Computed values

crystal  symmetry  case  method  remark  surface energy γ [J/m²]  measured
Rh2NiAl  Fm-3m  (110) surface, 4.2 Å film  DFT (r2SCAN)  -  2.14  -
intermetallic Sr2Ni3  P-3m1  (10-10) face, thickness t = 3.5 Å  WC  -  1.57  -
VSiSb  P4/nmm  (100) face, thickness t = 5.3 Å  DFT (LDA)  doubtful: it includes the strain energy of another functional's geometry  1.98  -
TiCu3O4  Cm  (010) surface, 5.9 Å film  MACE-MPA-0 (machine-learned potential)  -  0.37  -
PbSnSSe  R-3m  (10-10) face, thickness t = 6.0 Å  hybrid DFT (HSE06)  doubtful: it includes the strain energy of another functional's geometry  0.26  -
Ti2TaMo3  P3m1  (11-20) surface, 9.1 Å film  DFT (r2SCAN)  -  2.50  -
intermetallic RhCoZnSn  F-43m  (110) face, thickness t = 4.3 Å  DFT (r2SCAN)  doubtful: it includes the strain energy of another functional's geometry  1.19  -
RhCo4  I4/mmm  (001) surface, 8.7 Å film  BEEF-vdW  doubtful: it includes the strain energy of another functional's geometry  2.42  -
tantalum iridium oxide (TaIrO4)  C2/m  (001) face, thickness t = 12.7 Å  hybrid DFT (HSE06)  -  1.22  -
intermetallic Pd5Ni4  Immm  (001) face, thickness t = 10.8 Å  MEAM (force field)  -  1.76  -
PtCu3  Pm-3m  (311) surface, 6.6 Å film  DFT (PBEsol)  -  2.08  -
platinum nickel germanide (Pt5NiGe3)  Amm2  (010) face, thickness t = 5.8 Å  hybrid DFT (HSE06)  doubtful: it includes the strain energy of another functional's geometry  1.40  -
Sc4Ru2PdGa  R-3m  (11-20) surface, 11.4 Å film  WC  doubtful: it includes the strain energy of another functional's geometry  1.72  -
intermetallic MnCoPt2Ni2  P2/m  (110) face, thickness t = 13.7 Å  DFT (r2SCAN)  -  2.05  -
Cu2GeSe3 (copper germanium selenide)  Cmc21  (010) face, thickness t = 10.1 Å  DFT (PBEsol)  -  0.30  -
strontium rhodium arsenide (SrRhAs)  P63/mmc  (11-20) face, thickness t = 4.2 Å  DFT (PBEsol)  -  1.07  -
NbAs2 (niobium diarsenide)  C2/m  (100) face, thickness t = 12.2 Å  DFT (PBEsol)  -  1.67  -
rosiaite-type manganese antimonate  -  (11-20) face, thickness t = 5.2 Å  SevenNet-l3i5 (machine-learned potential)  -  1.11  -
intermetallic Ti6MoCo5  Cmmm  (010) face, thickness t = 12.5 Å  DFT (r2SCAN)  -  2.11  -
intermetallic TiNb2  Cmcm  (001) face, thickness t = 11.9 Å  SevenNet-0 (machine-learned potential)  -  2.07  -
scandium silicide (Sc3Si)  Pnma  (100) face, thickness t = 10.7 Å  DFT (r2SCAN)  -  1.60  -
intermetallic HfTa6Mo2  C2/m  (001) face, thickness t = 9.4 Å  hybrid DFT (HSE06)  doubtful: it includes the strain energy of another functional's geometry  2.74  -
yttrium tin telluride (Y2SnTe4)  C2/m  (001) face, thickness t = 6.8 Å  PET-MAD-S 1.6 (machine-learned potential)  -  0.92  -
wurtzite CdO  P63mc  (11-20) surface, 7.2 Å film  PBEsol+D3  -  1.19  CdO (Fm-3m): mean surface energy = 0.5 J/m² (rough surface enthalpy from heat of dissolution of powder, heat of solution calorimetry)